{"compound": "Co2NiSi6", "space_group": "Immm", "system": "at 15 GPa", "method": "PBE", "density of states within about 0.2 eV of the Fermi level [states/eV per atom]": 0.199}